{"formula": "AlN(0001) with 75% F coverage relative to the top-layer Al sites", "case": "surface Al atom (bonded to 3 N, and to Cl of the adsorbate; 1.9 Å below the adsorbate-free surface's top heavy atom) beside reacted SiH2Cl2 (split into ClH2Si (on Al and F) and Cl (on Al)), coverage 1.00 per nm²", "xc": "r2SCAN+rVV10", "remark": "the slab has an unscreened polarization field; other products may be lower", "shortest bond length Al-N [Å]": 1.85, "longest bond length Al-N [Å]": 1.87, "bond length Al-Cl (to the adsorbate) [Å]": 2.42}